Computed values

GGA-PBEsol run on Sr2TlSbO6 (space group R-3), neutral Sr vacancy, 30-atom cell, from the pure elements finished: defect formation energy = 9.4 eV
optB88-vdW run on Hf₄NiSi (space group P4/mcc), neutral vacancy on the Hf sublattice (V_Hf), 24-atom simulation cell, with respect to the elemental phases (remark: doubtful: it includes the strain energy of another functional's geometry) finished: defect formation energy = 3.0 eV